DFT results

crystal, symmetry, functional, result
tetragonal YCu4P3, No. 129, r2SCAN meta-GGA, P–P nearest-neighbor distance 2.22 Å; nearest-neighbour Cu–P distance 2.35 Å; nearest-neighbour Y–P distance 2.97 Å
monoclinic YAu2Ga3, No. 12, r2SCAN meta-GGA, shear modulus μ 28.8 GPa; elastic modulus 78.4 GPa; ν 0.36; mass per unit volume 10 g cm⁻³; bulk modulus (K) 92.8 GPa; universal anisotropy factor AU 0.98
cubic YNi3Co4O12, No. 204, r²SCAN+U, enthalpy of formation -1.4 eV atom⁻¹
monoclinic Li3Cd2RuO6, No. 12, r2SCAN meta-GGA, electron DOS effective mass 7.5 m_0; NC (300 K) 5.2e+20 cm^-3; splitting between the lowest CB and the next like-spin CB 0.12 eV; hole effective mass 4.3 m_0; mh* (DOS) 6.2 m_0; effective valence band density of states (300 K) 3.9e+20 cm^-3